DD-PBE0 on HSE06 geometries gives a nearest-neighbor Ta<sub>Hf</sub>–Sc<sub>Hf</sub> pair in m-HfO<sub>2</sub> (charge -1, spin 1/2, about C1 symmetry, nucleus: Hf with 7 O at 2.04 to 2.24 Å, 3.42 Å from the atom with the most spin) (remark: hardly checked against measurements for such a metal; the isotropic part lacks core polarization) an isotropic ¹⁷⁷Hf hyperfine coupling a of 20.6 MHz and an axial ¹⁷⁷Hf hyperfine coupling b (A∥ = a + 2b) of -0.38 MHz.